When neutral O(i) in BiInO3 [R32, No. 155] (relative to the pure elements, supercell of 30 atoms) is calculated with SevenNet-l3i5 (machine-learned potential), the defect formation energy is 0.74 eV.
We ran MEAM (force field) on CoPd (10-10) [R-3m, No. 166] (6.1 Å slab) and found that its surface energy is 2.01 J/m².
When neutral V(O) (site 4 of 5) in TaNbO5 [Pm, No. 6] (relative to the pure elements, supercell of 28 atoms) is calculated with WC (remark: doubtful: it includes the strain energy of another functional's geometry), the defect formation energy is 5.92 eV.
We ran optB86b-vdW on hexagonal MoP (11-20) (6.5 Å slab) and found that its work function is 4.76 eV.
We ran DFT-r2SCAN on a (111) film of Al (thickness ~12 Å, In replacing the outermost Al atoms) and found that its work function is 3.72 eV.
We ran DFT-PBEsol on HfTiNbN3 [Imm2, No. 44] and found that its lattice constant a is 3.087 Å, its lattice constant b is 4.363 Å, its lattice constant c is 9.325 Å, its density is 9.552 g/cm³, its mean distance to the nearest neighbour is 2.158 Å and its shortest distance between two atoms is 2.117 Å.
When LaAlO3 (100) [I4/mcm, No. 140] (10.8 Å slab) is calculated with DFT-PBE, the ionization potential is 6.13 eV.
When Ta3Nb3Ga4 [Amm2] is calculated with DFT-PBE, the energy of formation is -0.30 eV per atom.
We ran HSE06@PBE on N(O) (site 2 of 3) in GeSi2O6 [C2, No. 5] (x_N = 4.17%) (remark: doubtful) and found that its calculated widest gap near the Fermi level is 3.106 eV.
When BaPSe3 (010) [P21/c, No. 14] (8.1 Å slab) is calculated with DFT-HSE06 (remark: doubtful: the step to a band edge, which was taken from another method's bands, may not hold here), the electron affinity is 4.30 eV.
When In2Al5P7 [Cm, No. 8] is calculated with DFT-PBE, the lattice constant a is 6.893 Å, the lattice constant b is 3.979 Å and the lattice constant c is 22.91 Å.
When PtBi2 (100) [I4/mmm, No. 139] (8.5 Å slab) is calculated with MACE-MPA-0 (machine-learned potential), the surface energy is 0.47 J/m².
When a neutral Zr vacancy in ZrTiWSi6 [P2] (36-atom cell, from the pure elements) is calculated with PET-OMat-S (machine-learned potential), the defect formation energy is 3.52 eV.
When In(Sn) in SnGe4C [P3m1, No. 156] (1 out of 4) is calculated with DFT (LDA), the density of states within about 0.4 eV of the Fermi level is 0.161 states/eV per atom.
When ordered Sn0.75Si0.25O2 [R-3, No. 148] is calculated with DFT-PBEsol (remark: doubtful: it includes the strain energy of another functional's geometry), the energy of formation is -1.81 eV per atom.
We ran PET-MAD-S 1.6 (machine-learned potential) on PtPdTe4 [C2/m] and found that its bulk modulus is 39 GPa.
We ran DFT-PBEsol on Hf3ZrTi2N6 (100) [C2/m, No. 12] (14.1 Å slab) and found that its surface energy is 3.01 J/m².
When Mg2SnGeO4 [Pm, No. 6] is calculated with PBE+D3(BJ), the volume is 15.2 Å³ per atom.
When Hf(Ta) in TiTaCo6 [P4/mmm, No. 123] (1 out of 4) is calculated with vdW-DF-cx (remark: doubtful: it includes the strain energy of another functional's geometry), the substitution energy is 0.27 eV.
When MgFe2O3 (001) [I4/mmm, No. 139] (12.9 Å slab) is calculated with DFT-PBEsol, the net moment is 1.32 μB per atom.
We ran DFT-PBE on a (100) film of Hf2Pd (thickness ~8 Å, Hg replacing the outermost Pd atoms) and found that its density of states within about 0.2 eV of the Fermi level is 1.005 states/eV per atom.
We ran DFT-PBE on Hf6ZrC7 [R-3m] and found that its energy of formation is -1.00 eV per atom.
We ran LAK on neutral V(N) (site 2 of 2) in Ti2HfCN2 [Imm2, No. 44] (relative to the pure elements, supercell of 30 atoms) (remark: doubtful: it includes the strain energy of another functional's geometry) and found that its defect formation energy is 3.03 eV.
We ran AM05 on neutral V(S) in CuGaSSe [I212121, No. 24] (supercell of 32 atoms) and found that its calculated widest gap near the Fermi level is 0.601 eV and its calculated gap between filled and empty levels is 0.601 eV. As measured, undoped CuGaSSe (I-42d) has an optical gap of 1.92 eV (absorption).
When a (100) film of Ga2Al2P3Cl3 (slab thickness of about 10 Å, indexed in the ordered cell, P atoms nearest the surface replaced with N) is calculated with DFT-PBE, the electron affinity is 4.30 eV.
We ran DFT-PBEsol on N(O) in CaAg2GeO4 [I-42m, No. 121] (1 out of 16) and found that its lattice constant a is 4.932 Å, its lattice constant c is 9.768 Å, its mean distance from the doped site to its nearest neighbour is 1.832 Å and its change in volume per atom is -1.213 %.
We ran DFT-PBEsol on Ge(Al) in delafossite CuAlO2 [R-3m, No. 166] (+0.8% (0001) epitaxial strain, dopant fraction 1/7) and found that its substitution energy is 5.50 eV.
We ran DFT-PBE on In3Al2As2Sb3 (100) [Imm2, No. 44] (4.4 Å slab) and found that its ionization potential is 4.90 eV.
We ran DFT-PBE on Cu(Co) in orthorhombic CoTe2 (1 out of 8) and found that its lattice constant a is 5.359 Å, its lattice constant b is 6.348 Å, its lattice constant c is 3.941 Å, its mean distance from the doped site to its 6 nearest neighbours is 2.696 Å and its change in volume per atom is 1.650 %.
We ran DFT-PBEsol on Cs5RbCl6 [P-3m1, No. 164] and found that its energy of formation is -2.02 eV per atom.
When ordered In2S2.5Se0.5 (100) [C2, No. 5] (14.6 Å slab) is calculated with vdW-DF-cx (remark: doubtful: it includes the strain energy of another functional's geometry), the surface energy is 0.59 J/m².
When N(S) (next to 3 Ti) in TiSnS4 [P-3m1, No. 164] (-0.8% (0001) epitaxial strain, dopant fraction 1/16) is calculated with PBE+D3(BJ), the substitution energy is 1.58 eV.